Simulation summary

Task: estimate the PBEsol result for Ce on the In site (Ce_{In}) in ZnInGaO₄ (zinc indium gallium oxide) in #160 (ordered structure, +1 charge state) (remark: its small supercell probably lowers the symmetry).
Answer: minimum principal value of the onsite force-constant tensor Φ_ii of the cerium atom 11.4 eV/Å², on-site force constant of Ce along the intermediate principal axis 20.7 eV/Å² and Ce self-force constant along the stiffest principal axis 20.7 eV/Å²